First-principles data

rhombohedral perovskite LaGaO3(10-14) / r2SCAN / surface energy σ: 1.2 J/m²
Be3SiAs2Se2(0 0 1) (space group P-4m2) / r2SCAN / surface energy σ: 0.9 J/m²
Na2NiF4 (space group Pbam), (111) surface / r2SCAN / surface energy σ: 0.6 J/m²
Cs2TlP7(1 1 1) (space group Cc) / r2SCAN+rVV10 / surface energy σ: 0.3 J/m²
Ge3Si(1 0 1) (space group I-42d) / r2SCAN / surface energy σ: 1.2 J/m²
PdSeS(3 1 -1) (space group Cc) / r2SCAN+rVV10 (remark: may be polar) / surface energy σ: 1.0 J/m²
Ca2CuZnAl2Sb2O12 (space group P42/n), (110) surface / r2SCAN / surface energy σ: 1.7 J/m²
DyScS3(0 0 1) (space group Pnma) / r2SCAN / surface energy σ: 0.9 J/m²